{"compound": "amorphous InGaO_x (In/Ga = 1/1)", "system": "Ga atom (with a share of the trapped electrons; neighbours O at 1.86, 1.87 and 1.91 Å; nearest metal In at 2.60 Å; 4.75 Å from the defect) at interstitial H (charge -1; as a hydroxyl; nearest metals In at 2.4 Å, Ga at 2.6 Å, In at 2.8 Å, Ga at 3.1 Å and Ga at 3.3 Å)", "method": "HSE06 on r2SCAN geometries", "remark": "such values missed their lab check; a learned potential made the glass; metals trap two of the electrons, and in HSE06 such forms are almost never as stable as charge +1", "quadrupole coupling C_Q of ⁷¹Ga [MHz]": -9.0, "field-gradient asymmetry η": 0.55}
{"compound": "amorphous GaZnO_x (Ga/Zn = 5/1)", "system": "Ga atom (bonded to 4 O; 3.76 Å from the defect) at an O vacancy with one H 2.8 Å away (charge -1; as H on metal; the missing O was bonded to 3 Ga; the metals nearest to the vacant site are Ga at 1.5 Å, Ga at 1.6 Å, Ga at 2.3 Å, Ga at 2.9 Å and Ga at 3.1 Å)", "method": "r2SCAN", "remark": "such values missed their lab check; a learned potential made the glass; metals trap two of the electrons", "quadrupole coupling C_Q of ⁷¹Ga [MHz]": 24.1, "field-gradient asymmetry η": 0.06}
{"compound": "amorphous InGaO_x (In/Ga = 1/5)", "system": "Ga atom (bonded to 4 O; 3.87 Å from the defect) at interstitial H (charge -1; as H on metal; nearest metals Ga at 1.5 Å, In at 2.5 Å, Ga at 2.8 Å, Ga at 2.9 Å and Ga at 3.2 Å)", "method": "HSE06 on r2SCAN geometries", "remark": "such values missed their lab check; a learned potential made the glass; usually not the lowest form at this charge", "quadrupole coupling C_Q of ⁷¹Ga [MHz]": -25.4}
{"compound": "amorphous In-Ga-Zn oxide (In:Ga:Zn = 1:1:2)", "system": "Ga atom (bonded to 4 O; 3.51 Å from the defect) at interstitial H (charge -1; as H on metal; nearest metals Ga at 1.7 Å, Zn at 1.8 Å, Zn at 2.3 Å, Ga at 2.4 Å and Ga at 3.5 Å)", "method": "r2SCAN", "remark": "such values missed their lab check; a learned potential made the glass; usually not the lowest form at this charge", "quadrupole coupling C_Q of ⁷¹Ga [MHz]": -11.8, "field-gradient asymmetry η": 0.70}
{"compound": "amorphous multicomponent oxide with In, Ga and Zn cations in a mole ratio of 2:3:1", "system": "Ga atom (bonded to 5 O; 3.51 Å from the defect) at an O vacancy (charge +2; the missing O was bonded to 1 In, 1 Ga and 1 Zn; nearest metals Zn at 1.7 Å, Ga at 1.9 Å, In at 2.3 Å, Ga at 3.5 Å and Ga at 3.8 Å)", "method": "LAK on r2SCAN geometries", "remark": "such values missed their lab check; a learned potential made the glass", "quadrupole coupling C_Q of ⁷¹Ga [MHz]": 12.7}
{"compound": "amorphous multicomponent oxide with In, Ga and Zn cations in a mole ratio of 3:2:1", "system": "Ga atom (neighbours O at 1.85, 1.89, 1.97 and 2.18 Å; H at 1.67 Å; nearest metal In at 3.05 Å; 1.67 Å from the defect) at an O vacancy holding one H (charge +1; as H on metal; the missing O was bonded to 1 In, 1 Ga and 1 Zn; nearest metals Ga at 1.7 Å, In at 2.0 Å, Zn at 3.2 Å, Ga at 3.2 Å and In at 3.7 Å)", "method": "HSE06 on r2SCAN geometries", "remark": "such values missed their lab check; a learned potential made the glass; includes a lasting rearrangement of the glass", "quadrupole coupling C_Q of ⁷¹Ga [MHz]": 13.3, "field-gradient asymmetry η": 0.70}
{"compound": "amorphous InGaZnO4 cooled from the melt at 3 K/ps", "system": "Ga atom (with a share of the trapped electrons; neighbours O at 1.88, 1.89 and 1.92 Å; nearest metal Ga at 2.60 Å; 1.68 Å from the defect) at an O vacancy with one H 3.7 Å away (charge -1; as H on metal; the missing O was bonded to 1 In, 1 Ga and 2 Zn; the metals nearest to the vacant site are Ga at 1.2 Å, Ga at 1.7 Å, Ga at 2.8 Å, Zn at 3.0 Å and In at 3.3 Å)", "method": "r2SCAN", "remark": "such values missed their lab check; a learned potential made the glass; it may ionize in a larger cell; metals trap two of the electrons, and in HSE06 such forms are almost never as stable as charge +1", "quadrupole coupling C_Q of ⁷¹Ga [MHz]": -19.5, "field-gradient asymmetry η": 0.53}
{"compound": "amorphous multicomponent oxide with In, Ga and Zn cations in a mole ratio of 1:3:2", "system": "Ga atom (bonded to 4 O at 1.84 to 1.88 Å), quenched, defect-free, sample ID 6", "method": "r2SCAN", "remark": "such values missed their lab check; a learned potential made the glass", "quadrupole coupling C_Q of ⁷¹Ga [MHz]": -10.7, "field-gradient asymmetry η": 0.86}